## gas-phase conversion of RuF5 to Ru(OOH)F4 via protonolysis by H2O2 with release of HF
PW6B95-D3(BJ)//ωB97X-D3(BJ) results
remark: the same calculation in ωB97M-V missed its lab check on transition metals' reaction enthalpies
ΔH_rxn at 298 K: -63.9 kJ/mol

## gas-phase conversion of SiCl(CH3)(NH2)2 to SiCl(NH2)3 via protonolysis by NH3 with release of CH4
ωB97M-V//ωB97X-D3(BJ) results
ΔH_rxn at 298 K: -65.5 kJ/mol
reaction free energy ΔG at 100 °C and 1 bar: -58.7 kJ/mol
reaction free energy ΔG at 200 °C and 1 bar: -56.9 kJ/mol
reaction free energy ΔG at 300 °C and 1 bar: -55.1 kJ/mol
reaction free energy ΔG at 400 °C and 1 bar: -53.2 kJ/mol